First-principles data

rigid-ion Morse (force field) run on TiGe2SiO8 [#65] (remark: without LO-TO splitting) finished: maximum zone-center phonon frequency (no LO-TO splitting) = 968 cm-1
AM05 run on MnReIr8 [P4/m], spins parallel finished: V/N = 13.8 Å³ per atom